Simulation summary

crystal, space group, case, theory, remark, average electron effective mass [m_0]
NaSr₂Pb₂B₃N₆, Fmmm, -, revTPSS, -, 0.48
β-GaS, P6₃/mmc, "+1.5% strain along [112̄0], no Poisson relaxation", rev-vdW-DF2, -, 0.18
InGaAlN3, I212121, -, GGA-PBEsol, -, 0.16
CsAuSe₂, P4/mbm, -, GGA-PBEsol, -, 0.52
Na₂H₂Te, C2/c, -, PBEsol+D3(BJ), doubtful, 0.31
MgZn₂Cl₆, C2/m, (001)-plane biaxial strain: -1.5%, r²SCAN, doubtful, 0.46
BaSr₂Sc₄O₉, R3̄m, -, GGA-PBEsol, -, 0.60
Sr₄AsBr₅, C2/m, -, BLYP, -, 0.34
InTlF₆, P3̄, -, GGA-PBEsol, -, 0.63
BaPd₂S₄, P2₁/m, "+1.6% (001) biaxial strain, out-of-plane dimension fixed", GGA-PBEsol, -, 1.09
Pb₃ZnSTe₃, R3m, -, HSE06, -, 0.47
C₂₆H₁₀F₄S₄, P2₁/c, under 1.5 GPa pressure, HSE06+D3(BJ), -, 8.33